Calculations on Cs2NaAlSb2 (cesium sodium aluminum antimonide) (Ibam) with r2SCAN+SOC yield a spin splitting of the valence band of 0.00 meV, a k-linear spin-splitting coefficient of the valence band of 0.00 eV Å, a spin-orbit-induced spin splitting in the conduction band of 0.00 meV and a k-linear conduction-band spin-splitting coefficient of 0.00 eV Å. With r2SCAN+rVV10, we obtain for C4H8AgN3S (P21/m) a formation enthalpy of -0.07 eV per atom. Calculations on Ba4AsPO (Cmcm) with r2SCAN+rVV10 yield an average QTAIM charge of Ba of 1.34 e, an average QTAIM charge of As of -1.92 e, an average QTAIM charge of P of -1.95 e and an average QTAIM charge of O of -1.48 e. With r2SCAN meta-GGA, we obtain for Pd6Au2BP (R-3) a bulk modulus K of 166 GPa. Calculations on the Pd-In-Al compound Pd8InAl2 (C2/m) with r2SCAN meta-GGA yield a bulk modulus K of 163 GPa. With r2SCAN meta-GGA, we obtain for double perovskite calcium orthotellurate a stiffness matrix element C11 of 213 GPa, a stiffness matrix element C12 of 94.7 GPa, a stiffness matrix element C13 of 71.0 GPa, a stiffness matrix element C22 of 238 GPa, a stiffness matrix element C23 of 69.2 GPa and a stiffness matrix element C33 of 214 GPa. With HSE06 hybrid DFT, we obtain for Fr2VSeS2 (C2/m) a calculated band-gap energy of 2.08 eV. With HSE06 hybrid DFT, we obtain for Pb2Y2O7 (lead yttrium oxide) (Fd-3m) a calculated band-gap energy of 2.32 eV. With r2SCAN+rVV10, we obtain for Tl2ZrCl5F (I4mm) an average QTAIM charge of Tl of 0.81 e, an average QTAIM charge of Zr of 2.53 e, an average QTAIM charge of Cl of -0.68 e and an average QTAIM charge of F of -0.73 e. With r2SCAN meta-GGA, we obtain for the Ti-Pt-Al compound TiPt2Al2 (Pmmn) a density of states at the Fermi level with spin-orbit coupling of 0.51 per eV per atom and an atomization energy per atom with SOC of 5.40 eV per atom. Calculations on the Zr-Nb-Al compound Zr2NbAl (P4/mmm) with r2SCAN meta-GGA yield a real part of the dielectric function at 633 nm of 3.1 and an Im(ε) at 633 nm of 20. With r2SCAN+U, we obtain for iron(III) tantalate (FeTaO4) (P2/c) a Fe-site μ_spin magnitude (incl. SOC) of 4.02 μ_B.